Computed values

## WNbCSn (space group P-6m2, #187)
rev-vdW-DF2 results
formation enthalpy: -0.2 eV per atom